rev-vdW-DF2 gives O atom adsorbed on Rh(111) at an O precoverage of 5.1 nm⁻² (A = 1.57 nm²) a nearest-neighbour O_ads–Rh_surf distance of 1.97 Å.